Formula  System  Functional  Remark  Result
gaseous MoCp(OMe)  name: (cyclopentadienyl)(methoxo)molybdenum  ωB97X-D3(BJ)  -  shortest distance from the central molybdenum atom to a ligand carbon atom 2.176 Å; center-to-ligand d_max(Mo–C) 2.327 Å; distance between the molybdenum and oxygen atoms 1.863 Å; angle subtended at Mo by the cyclopentadienyl ring centre and the O atom 175 deg
gaseous [MoMe5]2  -  PBE0-D3(BJ)  a ground state's spin is unsure  shortest Mo-C distance, centre to ligand 2.074 Å; upper end of the range of central Mo to ligand C distances 2.115 Å; intrinsic atomic orbital charge on the central Mo 1.22 e; q_Bader(Mo), central atom 1.70 e; M···M distance (M = central atom) 5.489 Å
gaseous Mo(CO)3(PF3)⁺  doublet, cation of: tricarbonyl(trifluorophosphine)molybdenum  ωB97X-D3(BJ)  -  shortest distance from the central molybdenum atom to a ligand carbon atom 1.985 Å; center-to-ligand d_max(Mo–C) 2.106 Å; distance between the molybdenum and phosphorus atoms 2.301 Å; smallest C–Mo–C bond angle 84 deg; maximum bond angle θ(C-Mo-C) 179 deg; smallest angle between Mo–C and Mo–P bonds at the same Mo atom 83 deg
gaseous Mo(CO)5(OH2)  -  PBE0-D3(BJ)  -  shortest Mo-C distance, centre to ligand 1.949 Å; upper end of the range of central Mo to ligand C distances 2.048 Å; R(Mo-O), central atom-ligand 2.359 Å; intrinsic atomic orbital charge on the central Mo 0.25 e; q_Bader(Mo), central atom 1.34 e
gaseous MoCp(CO)2(NO)  name: dicarbonyl(cyclopentadienyl)(nitrosyl)molybdenum  ωB97X-D3(BJ)  -  shortest distance from the central molybdenum atom to a ligand carbon atom 1.993 Å; center-to-ligand d_max(Mo–C) 2.385 Å; distance between the molybdenum and nitrogen atoms 1.787 Å; θ_C-Mo-C 90 deg; C–Mo–Cp bond angle 122 deg; ∠C–Mo–N 91 deg
gaseous Mo(C2Me2)(CO)5  C2Me2: 2-butyne  PBE0-D3(BJ)  -  shortest Mo-C distance, centre to ligand 1.977 Å; upper end of the range of central Mo to ligand C distances 2.476 Å; intrinsic atomic orbital charge on the central Mo 0.28 e; q_Bader(Mo), central atom 1.31 e
gaseous Mo(cod)(CO)3  name: tricarbonyl(1,5-cyclooctadiene)molybdenum  ωB97X-D3(BJ)  -  shortest distance from the central molybdenum atom to a ligand carbon atom 1.929 Å; center-to-ligand d_max(Mo–C) 2.435 Å; smallest C–Mo–C bond angle 86 deg; maximum bond angle θ(C-Mo-C) 91 deg; smallest C-Mo-cod angle 96 degrees; largest C-Mo-cod angle 135 degrees
gaseous MoCp(CO)2⁻  singlet, anion of: dicarbonyl(cyclopentadienyl)molybdenum  ωB97X-D3(BJ)  -  shortest distance from the central molybdenum atom to a ligand carbon atom 1.909 Å; center-to-ligand d_max(Mo–C) 2.449 Å; θ_C-Mo-C 88 deg; C–Mo–Cp bond angle 123 deg
gaseous MoCp2H2⁺  doublet, cation of: bis(cyclopentadienyl)dihydridomolybdenum  ωB97X-D3(BJ)  -  shortest distance from the central molybdenum atom to a ligand carbon atom 2.296 Å; center-to-ligand d_max(Mo–C) 2.302 Å; center–ligand internuclear distance R(Mo–H) 1.658 Å; ∠(Cp_cent–Mo–Cp_cent) 152 deg; angle subtended at Mo by the cyclopentadienyl ring centre and the H atom 102 deg; θ_H-Mo-H 63 deg
gaseous MoMe(CO)2⁺  triplet, cation of: dicarbonyl(methyl)molybdenum  ωB97X-D3(BJ)  -  shortest distance from the central molybdenum atom to a ligand carbon atom 2.007 Å; center-to-ligand d_max(Mo–C) 2.035 Å; smallest C–Mo–C bond angle 88 deg; maximum bond angle θ(C-Mo-C) 98 deg
gaseous Mo(C4H6)  name: (butadiene)molybdenum  ωB97X-D3(BJ)  a ground state's spin is unsure  shortest distance from the central molybdenum atom to a ligand carbon atom 2.097 Å; center-to-ligand d_max(Mo–C) 2.134 Å
gaseous MoCpF⁺  quartet, cation of: (cyclopentadienyl)fluoromolybdenum  ωB97X-D3(BJ)  -  shortest distance from the central molybdenum atom to a ligand carbon atom 2.282 Å; center-to-ligand d_max(Mo–C) 2.289 Å; distance between the molybdenum and fluorine atoms 1.852 Å; angle subtended at Mo by the cyclopentadienyl ring centre and the F atom 178 deg
gaseous MoCp(NO)  name: (cyclopentadienyl)(nitrosyl)molybdenum  ωB97X-D3(BJ)  a ground state's spin is unsure  shortest distance from the central molybdenum atom to a ligand carbon atom 2.284 Å; center-to-ligand d_max(Mo–C) 2.413 Å; distance between the molybdenum and nitrogen atoms 1.772 Å; angle subtended at Mo by the cyclopentadienyl ring centre and the N atom 134 deg
gaseous Mo(C6H6)(CO)⁻  doublet, anion of: (benzene)(carbonyl)molybdenum  ωB97X-D3(BJ)  -  shortest distance from the central molybdenum atom to a ligand carbon atom 1.965 Å; center-to-ligand d_max(Mo–C) 2.260 Å; C-Mo-C6H6 angle 141 degrees